Computed values

At the PBEsol+D3(BJ) level, a 2D sheet of Bi4Sb2Te9 [C2/m] (2 monolayers) shows an EA of 4.25 eV.